Simulation summary

r2SCAN+rVV10 run on Pb3Se4Sn (No. 8) (remark: doubtful: it includes the strain energy of another functional's geometry) finished: SnSe–PbSe mixing energy (Pnma endmembers as reference) = 14.87 meV atom⁻¹